Task: estimate the rev-vdW-DF2 result for SiHCl2/C54-TiSi2(111) (Si termination, N(CH3)2 precoverage 3.7 nm⁻²) (1.36 nm² cell) (remark: the layer rearranges into a higher form than its reference, and a lower one may exist).
Answer: closest Si(ads)–Ti(surf) contact 2.61 Å, shortest silicon-silicon bond from adsorbate to surface 2.84 Å, largest Cl-Si bond length inside the adsorbate 2.17 Å and Si–H bond length in the adsorbate 1.50 Å

Task: estimate the LAK on r2SCAN geometries result for R3m InGaZnO4 with 11.1% of the Zn atoms replaced by Zr (1.4×10²¹ cm⁻³) (crystal with Ga and Zn in separate layers, periodic array of neutral dopants, at the undoped r2SCAN lattice, no spin-orbit coupling) (remark: not checked against measurements).
Answer: Ω_cell × rms electron–dopant matrix element M_kk′ for k and k′ 0.73 Å⁻¹ apart at 1.51 eV from the band edge 5 eV Å³

Task: estimate the rev-vdW-DF2 result for NHN* on the Mo/N-terminated β-Mo2N(001) surface.
Answer: closest N(ads)–Mo(surf) contact 2.05 Å, intramolecular N–N bond length of the adsorbed species 1.41 Å and N–H bond length in the adsorbate 1.03 Å

Task: estimate the r2SCAN+rVV10//rev-vdW-DF2 result for the reaction CHC* → C2* + H* on Ru(0001) precovered with 3.9 O per nm² (1.02 nm² cell) (remark: the same calculation in rev-vdW-DF2 missed its lab check on clean surfaces' barriers; the layer rearranges into a higher form than its reference, and a lower one may exist).
Answer: forward activation barrier from the adsorbed reactant 1.47 eV, activation energy of the reverse reaction from the separately adsorbed products 0.75 eV and transition-state destabilisation relative to the clean surface, both energies referenced to the gas (positive = less stable) 0.91 eV

Task: estimate the r2SCAN with spin–orbit coupling result for D1a WNi4 (r2SCAN structure).
Answer: ρ₀λ product along a (constant mean free path approximation) 15.9 ×10⁻¹⁶ Ω m², (ρ₀λ)_c, constant mean free path 8.84 ×10⁻¹⁶ Ω m² and resistivity-mean free path product ρλ in the constant-λ approximation (from the orientationally averaged conductivity) 12.6 ×10⁻¹⁶ Ω m²

Task: estimate the DFT-r2SCAN result for H on O's site in a stack of monoclinic ZrO2(010) between TiN(001) electrodes with 5.5 more O per nm² (10.0 Å from the electrode's outer plane at interface 1, in the monoclinic ZrO2, at a site bonded to 3 Zr, 9.2×10¹³ per cm²) (remark: one site in one model; not checked against measurements).
Answer: E^f at E_F of the metal electrode, vs. H2 and O2 molecules 4.63 eV

Task: estimate the r2SCAN+rVV10 result for a surface Ir atom (bonded to 9 Ir, and to F of the adsorbate; 0.1 Å above the adsorbate-free surface's top heavy atom) beside adsorbed atomic F on pristine iridium (111) substrate (coverage 0.98 per nm²).
Answer: shortest Ir–Ir bond length 2.69 Å, upper end of the Ir–Ir bond-length range 2.74 Å and Ir–F(ads) bond length 1.94 Å

Q: What does r2SCAN+rVV10 give for AlMe2Cl adsorbed on fluorinated rutile GeO2(110), with 5.6 terminal F and 5.6 bridging F per nm² (coverage 0.93 per nm², intact) (remark: the gap nearly closes, so it's sensitive to the cell and method; at best metastable, as a reacted form is lower in r2SCAN+rVV10)?
A: The non-local dispersion part of the adsorption energy is -0.32 eV.

Task: estimate the DFT-r2SCAN result for a Zn atom (bonded to 4 O; 3.48 Å from the defect) at interstitial H (charge -1; as H on metal; nearest metals Zn at 1.7 Å, Zn at 1.8 Å, Ga at 3.0 Å, Ga at 3.0 Å and Zn at 3.2 Å) in amorphous InGaZnO4 (remark: not checked against measurements; a learned potential made the glass; usually not the lowest form at this charge; without the cell's charged background, about 0.2 eV higher per unit of positive charge; with the core hole its sign may differ).
Answer: initial-state Zn 1s binding energy relative to the average for zinc in the defect-free film 0.07 eV and change in the atom's initial-state Zn 1s binding energy on introducing the defect -0.05 eV

Task: estimate the RPBE//rev-vdW-DF2 result for PtSi(s) formation via Pt(PF3)4(g) + 1/2 Si2H6(g) → PtSi(s) + 4 PF3(g) + 3/2 H2(g) (remark: this method missed its lab check, putting depositions too far uphill).
Answer: electronic reaction energy ΔE_r 0.15 eV, Δ_rG at 200 °C, p_i = 1 bar for every gas -2.90 eV, Δ_rG at 300 °C, p_i = 1 bar for every gas -3.47 eV and Δ_rG at 400 °C, p_i = 1 bar for every gas -4.03 eV

Task: estimate the DFT-r2SCAN result for an O atom (neighbours Ga at 1.79 Å (which has 4 O), In at 2.09 Å (6 O); 3.47 Å from the defect) at an O vacancy (charge +2; the missing O was bonded to 1 In, 1 Ga and 1 Zn; nearest metals In at 2.8 Å, Zn at 2.9 Å, Ga at 3.1 Å, In at 3.3 Å and Ga at 3.5 Å) in amorphous indium gallium zinc oxide with an atomic ratio of In:Ga:Zn = 2:3:1 (remark: such values missed their lab check; a learned potential made the glass; includes a lasting rearrangement of the glass).
Answer: ¹⁷O quadrupolar coupling constant C_Q -5.51 MHz and asymmetry parameter η of the electric field gradient tensor 0.72

Q: What does RPBE//rev-vdW-DF2 give for the reaction BBB* → B2* + B* on Ni-terminated δ-Ni2Si(100) (axes b < a < c) (remark: the saddle has no imaginary mode on a rigid slab; the surface itself rearranges; the top lies below the separated reactants or products)?
A: The forward activation barrier from the adsorbed reactant is 0.58 eV.